First-principles data

a shorted capacitor of tetragonal (P4mm) PbTiO3 (001) on SrO-ended SrRuO3(001) and under Ag(001), 17 cation planes thick, ending in TiO2, cubic perovskite SrRuO3 and fcc Ag strained to fit the film, abrupt single-domain model, polarized away from the top interface, reached by spontaneous reversal from the opposite polarity, planes counted from the interface that the polarization points away from by r2SCAN+rVV10 (remark: not checked against measurements; the top electrode is strained by up to 5.0%) → LDOS at EF (cation plane 1) 0.017 per eV per cation, LDOS at EF (cation plane 2) 0.0038 per eV per cation, LDOS at EF (cation plane 3) 0.0019 per eV per cation, LDOS at EF (cation plane 4) 0.00012 per eV per cation, LDOS at EF (cation plane 5) 6.2e-05 per eV per cation, LDOS at EF (cation plane 6) 5.9e-06 per eV per cation
capacitor at V = 0 (film: wurtzite Al0.67Sc0.33N (0001), both electrodes: CoSi2 (111) with Si termination), 8 cation planes thick, ordered alloy with zigzag chains of the rarer cation, fluorite-type CoSi2 strained to fit the film, abrupt single-domain model, polarized from bottom to top, with one N vacancy in the outermost layer at the bottom interface, one per 83 Å², neutral cell, planes counted from the interface that the polarization points away from by r2SCAN+rVV10 (remark: not checked against measurements; an electrode reconstructed) → LDOS at EF (cation plane 1) 0.018 per eV per cation, LDOS at EF (cation plane 2) 0.0015 per eV per cation, LDOS at EF (cation plane 3) 0.00019 per eV per cation, LDOS at EF (cation plane 4) 3.8e-05 per eV per cation, LDOS at EF (cation plane 5) 8.3e-05 per eV per cation, LDOS at EF (cation plane 6) 0.00056 per eV per cation
shorted MIM capacitor with a wurtzite Ga0.67Sc0.33N(0001) dielectric and W(110) electrodes, 8 cation planes thick, ordered alloy with zigzag chains of the rarer cation, bcc W strained to fit the film, single domain, planes counted from the interface that the polarization points away from by r2SCAN+rVV10 (remark: not checked against measurements; an interface reacted) → LDOS at EF (cation plane 1) 0.059 per eV per cation, LDOS at EF (cation plane 2) 0.0046 per eV per cation, LDOS at EF (cation plane 3) 0.00069 per eV per cation, LDOS at EF (cation plane 4) 0.00012 per eV per cation, LDOS at EF (cation plane 5) 0.00021 per eV per cation, LDOS at EF (cation plane 6) 0.0019 per eV per cation
IrO2/o-Hf0.5Zr0.5O2/IrO2 stack in short circuit ((001)-oriented Pca2_1 film, O-terminated (100) electrodes), 8 cation planes thick, ordered alloy, rutile IrO2 strained to fit the film, abrupt single-domain model, polarization counted from cubic fluorite, with 1/2 O removed for each outermost cation at its top interface, polarized toward the top interface, planes counted from the interface that the polarization points away from by r2SCAN+rVV10 (remark: not checked against measurements; an electrode reconstructed; the film became distorted at an interface) → LDOS at EF (cation plane 1) 0.051 per eV per cation, LDOS at EF (cation plane 2) 0.0031 per eV per cation, LDOS at EF (cation plane 3) 0.00038 per eV per cation, LDOS at EF (cation plane 4) 2.5e-05 per eV per cation, LDOS at EF (cation plane 5) 1.7e-05 per eV per cation, LDOS at EF (cation plane 6) 0.00016 per eV per cation
shorted MIM capacitor with a wurtzite Al0.67Sc0.33N(0001) dielectric and Al(111) electrodes, 8 cation planes thick, ordered alloy with zigzag chains of the rarer cation, fcc Al strained to fit the film, abrupt single-domain model, polarized from bottom to top, with one N vacancy in the layer of cation plane 3 from the bottom, one per 55 Å², neutral cell, planes counted from the interface that the polarization points away from by r2SCAN+rVV10 (remark: not checked against measurements; an electrode reconstructed) → LDOS at EF (cation plane 1) 0.050 per eV per cation, LDOS at EF (cation plane 2) 0.0083 per eV per cation, LDOS at EF (cation plane 3) 0.0021 per eV per cation, LDOS at EF (cation plane 4) 0.00037 per eV per cation, LDOS at EF (cation plane 5) 0.00023 per eV per cation, LDOS at EF (cation plane 6) 0.00081 per eV per cation
TiN/o-Hf0.5Zr0.5O2/TiN stack in short circuit ((001)-oriented Pca2_1 film, Ti-terminated (111) electrodes), 8 cation planes thick, ordered alloy, rock-salt TiN strained to fit the film, abrupt single-domain model, polarization counted from cubic fluorite, with Mo in place of the metal of the electrode's first plane at its top interface, polarized toward the top interface, planes counted from the interface that the polarization points away from by r2SCAN+rVV10 (remark: not checked against measurements) → LDOS at EF (cation plane 1) 0.18 per eV per cation, LDOS at EF (cation plane 2) 0.0073 per eV per cation, LDOS at EF (cation plane 3) 0.00078 per eV per cation, LDOS at EF (cation plane 4) 6.3e-05 per eV per cation, LDOS at EF (cation plane 5) 3.3e-05 per eV per cation, LDOS at EF (cation plane 6) 0.00030 per eV per cation
a shorted capacitor of polar (Pca21) HfO2 (001) between Ti-ended TiN(111) electrodes, 8 cation planes thick, rock-salt TiN strained to fit the film, abrupt single-domain model, polarization counted from cubic fluorite, with 1/2 O removed and 1/2 F added for each outermost cation at its top interface, polarized away from the top interface, planes counted from the interface that the polarization points away from by r2SCAN+rVV10 (remark: not checked against measurements) → LDOS at EF (cation plane 1) 0.14 per eV per cation, LDOS at EF (cation plane 2) 0.012 per eV per cation, LDOS at EF (cation plane 3) 0.00054 per eV per cation, LDOS at EF (cation plane 4) 5.7e-05 per eV per cation, LDOS at EF (cation plane 5) 0.00011 per eV per cation, LDOS at EF (cation plane 6) 0.0014 per eV per cation
capacitor at V = 0 (film: wurtzite Ga0.67Sc0.33N (0001), both electrodes: TiC (111) with C termination), N = 8 cation planes, ordered alloy, minority cation in zigzag chains, rock-salt TiC strained to the film, single domain, planes counted from the interface the polarization is directed away from by r2SCAN+rVV10 (remark: not checked against measurements; the electrode is strained by up to 6.3%; an electrode reconstructed; an interface reacted) → LDOS at EF (cation plane 1) 0.031 per eV per cation, LDOS at EF (cation plane 2) 0.0022 per eV per cation, LDOS at EF (cation plane 3) 0.00026 per eV per cation, LDOS at EF (cation plane 4) 5.2e-05 per eV per cation, LDOS at EF (cation plane 5) 8.4e-05 per eV per cation, LDOS at EF (cation plane 6) 0.00046 per eV per cation
capacitor at V = 0 (film: wurtzite Al0.67Sc0.33N (0001), both electrodes: TiN (111) with Ti termination), 8 cation planes thick, ordered alloy with zigzag chains of the rarer cation, rock-salt TiN strained to fit the film, abrupt single-domain model, with 1 N removed and 1 O added for each outermost cation at its top interface, polarized toward the top interface, planes counted from the interface that the polarization points away from by r2SCAN+rVV10 (remark: not checked against measurements; the electrode is strained by up to 5.6%) → LDOS at EF (cation plane 1) 0.052 per eV per cation, LDOS at EF (cation plane 2) 0.0088 per eV per cation, LDOS at EF (cation plane 3) 0.0011 per eV per cation, LDOS at EF (cation plane 4) 0.00025 per eV per cation, LDOS at EF (cation plane 5) 0.00019 per eV per cation, LDOS at EF (cation plane 6) 0.0017 per eV per cation
a shorted capacitor of wurtzite ZnO (0001) between MoSi2(110) electrodes, 8 cation planes thick, tetragonal MoSi2 strained to fit the film, abrupt single-domain model, planes counted from the interface that the polarization points away from by r2SCAN+rVV10 (remark: not checked against measurements; the electrode is strained by up to 5.6%) → LDOS at EF (cation plane 1) 0.027 per eV per cation, LDOS at EF (cation plane 2) 0.012 per eV per cation, LDOS at EF (cation plane 3) 0.0064 per eV per cation, LDOS at EF (cation plane 4) 0.0031 per eV per cation, LDOS at EF (cation plane 5) 0.0016 per eV per cation, LDOS at EF (cation plane 6) 0.0019 per eV per cation
shorted FeCAP made of (001)-oriented Pca21 Hf0.5Zr0.5O2 and Hf(0001) electrodes, 8 cation planes thick, ordered alloy, hcp Hf strained to fit the film, abrupt single-domain model, polarization counted from cubic fluorite, polarized from bottom to top, with one O moved from the film's outermost layer into the electrode at the top interface, one per 79 Å², neutral cell, planes counted from the interface that the polarization points away from by r2SCAN+rVV10 (remark: not checked against measurements; the electrode is strained by up to 5.1%) → LDOS at EF (cation plane 1) 0.083 per eV per cation, LDOS at EF (cation plane 2) 0.0044 per eV per cation, LDOS at EF (cation plane 3) 0.00052 per eV per cation, LDOS at EF (cation plane 4) 7.2e-05 per eV per cation, LDOS at EF (cation plane 5) 0.00027 per eV per cation, LDOS at EF (cation plane 6) 0.0027 per eV per cation
tetragonal P4mm PbTiO3(001) slab between two Ru-terminated RuAl(001) contacts held at the same potential, 16 cation planes thick, TiO2 bottom and PbO top terminations, RuAl electrodes in the CsCl structure coherently strained to the film, atomically sharp monodomain model, upward polarization (toward the top interface), layer index counted from the interface P points away from by r2SCAN+rVV10 (remark: not checked against measurements; the electrode is strained by up to 8.0%) → LDOS at EF (cation plane 1) 0.12 per eV per cation, LDOS at EF (cation plane 2) 0.0051 per eV per cation, LDOS at EF (cation plane 3) 0.0017 per eV per cation, LDOS at EF (cation plane 4) 8.9e-05 per eV per cation, LDOS at EF (cation plane 5) 3.9e-05 per eV per cation, LDOS at EF (cation plane 6) 1.1e-06 per eV per cation
tetragonal P4mm PbTiO3(001) slab between two Co-terminated CoAl(001) contacts held at the same potential, 16 cation planes thick, ending in TiO2 below and PbO above, CsCl-type CoAl strained to fit the film, abrupt single-domain model, polarized away from the top interface, planes counted from the interface that the polarization points away from by r2SCAN+rVV10 (remark: not checked against measurements) → LDOS at EF (cation plane 1) 0.094 per eV per cation, LDOS at EF (cation plane 2) 0.050 per eV per cation, LDOS at EF (cation plane 3) 0.0042 per eV per cation, LDOS at EF (cation plane 4) 0.0019 per eV per cation, LDOS at EF (cation plane 5) 0.00019 per eV per cation, LDOS at EF (cation plane 6) 0.00015 per eV per cation
a shorted capacitor of polar (Pca21) Hf0.5Zr0.5O2 (001) between Mo(110) electrodes, 8 cation planes thick, ordered alloy, bcc Mo strained to fit the film, abrupt single-domain model, polarization counted from cubic fluorite, polarized from bottom to top, with one added H atom in the bottom electrode, one per 79 Å², neutral cell, planes counted from the interface that the polarization points away from by r2SCAN+rVV10 (remark: not checked against measurements) → LDOS at EF (cation plane 1) 0.079 per eV per cation, LDOS at EF (cation plane 2) 0.0052 per eV per cation, LDOS at EF (cation plane 3) 0.00028 per eV per cation, LDOS at EF (cation plane 4) 2.2e-05 per eV per cation, LDOS at EF (cation plane 5) 4.7e-05 per eV per cation, LDOS at EF (cation plane 6) 0.00062 per eV per cation
metal-ferroelectric-metal stack of (001)-oriented P4mm PbTiO3 and Fe(001) electrodes at zero bias, 17 cation planes terminated by TiO2, bcc Fe strained to the film's in-plane lattice, abrupt single-domain, planes counted from the interface the polarization points away from by r2SCAN+rVV10 (remark: not checked against measurements) → LDOS at EF (cation plane 1) 0.12 per eV per cation, LDOS at EF (cation plane 2) 0.0055 per eV per cation, LDOS at EF (cation plane 3) 0.0088 per eV per cation, LDOS at EF (cation plane 4) 0.00030 per eV per cation, LDOS at EF (cation plane 5) 0.011 per eV per cation, LDOS at EF (cation plane 6) 0.00035 per eV per cation
a shorted capacitor of polar (Pca21) ZrO2 (001) between W(110) electrodes, 8 cation planes thick, bcc W strained to fit the film, abrupt single-domain model, polarization counted from cubic fluorite, polarized from bottom to top, with one O moved from the film's outermost layer into the electrode at the top interface, one per 80 Å², neutral cell, planes counted from the interface that the polarization points away from by r2SCAN+rVV10 (remark: not checked against measurements) → LDOS at EF (cation plane 1) 0.092 per eV per cation, LDOS at EF (cation plane 2) 0.0060 per eV per cation, LDOS at EF (cation plane 3) 0.00029 per eV per cation, LDOS at EF (cation plane 4) 2.3e-05 per eV per cation, LDOS at EF (cation plane 5) 4.4e-05 per eV per cation, LDOS at EF (cation plane 6) 0.00069 per eV per cation
polar Pca2_1 Hf0.5Zr0.5O2(001) slab between two RuAl(110) electrodes held at the same potential, 8 cation planes thick, ordered alloy, CsCl-type RuAl strained to fit the film, abrupt single-domain model, polarization counted from cubic fluorite, with 1/2 O added for each outermost cation at its top interface, polarized toward the top interface, planes counted from the interface that the polarization points away from by r2SCAN+rVV10 (remark: not checked against measurements) → LDOS at EF (cation plane 1) 0.063 per eV per cation, LDOS at EF (cation plane 2) 0.0032 per eV per cation, LDOS at EF (cation plane 3) 0.00023 per eV per cation, LDOS at EF (cation plane 4) 1.8e-05 per eV per cation, LDOS at EF (cation plane 5) 2.1e-05 per eV per cation, LDOS at EF (cation plane 6) 0.00029 per eV per cation
shorted MIM capacitor with a wurtzite Al0.67Sc0.33N(0001) dielectric and Mo(110) electrodes, 8 cation planes thick, ordered alloy with zigzag chains of the rarer cation, bcc Mo strained to fit the film, abrupt single-domain model, with Sc in place of all the outermost cations at its top interface, polarized away from the top interface, planes counted from the interface that the polarization points away from by r2SCAN+rVV10 (remark: not checked against measurements) → LDOS at EF (cation plane 1) 0.17 per eV per cation, LDOS at EF (cation plane 2) 0.036 per eV per cation, LDOS at EF (cation plane 3) 0.0045 per eV per cation, LDOS at EF (cation plane 4) 0.00079 per eV per cation, LDOS at EF (cation plane 5) 0.00041 per eV per cation, LDOS at EF (cation plane 6) 0.0014 per eV per cation
Pca2_1 Hf0.5Zr0.5O2(111) ferroelectric capacitor with Ir(111) electrodes under short-circuit boundary conditions, 6 cation planes thick, ordered alloy, fcc Ir strained to fit the film, abrupt single-domain model, polarization counted from cubic fluorite, with 1 O removed for each outermost cation at its top interface, polarized away from the top interface, planes counted from the interface that the polarization points away from by r2SCAN+rVV10 (remark: not checked against measurements) → LDOS at EF (cation plane 1) 0.16 per eV per cation, LDOS at EF (cation plane 2) 0.0061 per eV per cation, LDOS at EF (cation plane 3) 0.00029 per eV per cation, LDOS at EF (cation plane 4) 0.00025 per eV per cation, LDOS at EF (cation plane 5) 0.0044 per eV per cation, LDOS at EF (cation plane 6) 0.076 per eV per cation